Computed values

With DFT-PBEsol, we obtain for AgTlO2 (R-3m) a bulk modulus of 102 GPa.

With MACE-MPA-0 (machine-learned potential), we obtain for Hf2TiIrO8 (C2/m) a volume of 12 Å³/atom.

With DFT-HSE06, we obtain for La3Ag2NiGa2Sn (Imm2) a calculated band gap of 0.0 eV.

With DFT-r2SCAN, we obtain for NbIr2 (C2/m) a bulk modulus of 288 GPa.

With MACE-MPA-0 (machine-learned potential), we obtain for Fe2PtMn2Ni2 (C2/m) a formation energy of -0.1 eV/atom.

Calculations on Pd4PtNi5 (C2/m) (constrained to the Fe4PtNi5 lattice) with DFT-PBEsol yield a magnetic moment of 0.5 μB/atom.

With DFT-PBEsol, we obtain for Ca3Ta2O3Te4 (P63) a lowest optical phonon at the zone centre (negative if imaginary) of -82.65 cm⁻¹.

With PET-OMAD-S (machine-learned potential), we obtain for ordered Ge0.5Si0.5O2 (P-421m) (under biaxial strain of +0.8% in the (001) plane) a volume of 9 Å³/atom.

With DFT-HSE06, we obtain for Ba3Ni2O5 (Immm) a largest spin moment on one atom of 0.009 μB.

Calculations on NbPt6Sn (P4/mmm) with DFT-HSE06 yield a formation energy of -0.6 eV/atom.

Calculations on Cs3RbLi2BiAs (P3m1) with DFT-r2SCAN yield a formation energy of -0.5 eV/atom.

Calculations on IrCuAl2 (Cmme) (at a pressure of 6 GPa) with HSE12s+SOC yield a volume of 13 Å³/atom.

With WC, we obtain for Mn2N (P-31m) (up-up-down magnetic order) a density of states within about 0.2 eV of the Fermi level of 0.775 states/eV per atom, a spin polarisation near the Fermi level of 15.13 % and a largest spin moment on one atom of 2.197 μB. Experiment gives Mn2N (ξ-Fe2N type, Pbcn) an ordered moment of 1.4 μB (for Mn, 230 K, neutron diffraction).

With DFT (LDA), we obtain for Cd3STe2 (Imm2) (under biaxial strain of -2% in the (001) plane) (remark: doubtful) a hole mass (harmonic mean over directions) of 0.125 m_e.

With DFT-r2SCAN, we obtain for ordered NbMn2Ge0.5Si0.5 (P4/mmm) (remark: doubtful: it relaxed to a cell whose proportions differ from the given one's by over 8%) a volume of 15 Å³/atom.

With DFT-PBEsol, we obtain for K2Ag2TiS4 (P2) (C222 ordering, 50% unlike pairs) a calculated band gap of 1.3 eV.

Calculations on Ag7Ga (Fmmm) with DFT (LDA) yield a formation energy of 0.0 eV/atom.

With HSE03, we obtain for NbAgGe2 (P4/nmm) a density of states within about 0.2 eV of the Fermi level of 0.299 states/eV per atom.

Calculations on Pt3SeS5 (R3) with HSE06+D3(BJ) yield a calculated smallest direct gap of 1.505 eV.

Calculations on In2Ga2PSb3 (P3m1) (-2.4% biaxial strain in the (0001) plane) with DFT-r2SCAN yield a volume of 29 Å³/atom.

Calculations on Co2Ag3Ru3 (Amm2) with DFT-PBEsol yield a formation energy of 0.5 eV/atom.

With HSE12, we obtain for C6H9N3S2 (P21) (under biaxial strain of -1.2% in the (001) plane) an electron effective mass of 2.32 m_e.

With PET-MAD-S 1.6 (machine-learned potential), we obtain for InB3N2P2 (Pm) a volume of 15 Å³/atom.

Calculations on PbCd2SeTe2 (P3m1) with DFT (LDA) (remark: doubtful: the gap is so narrow that the bands may be inverted) yield a hole mass (harmonic mean over directions) of 0.261 m_e.